Simulation summary

Calculations on AlAg (space group C2/m) with GGA-PBEsol yield a mean first-shell distance at the Ag site of 2.779 Å.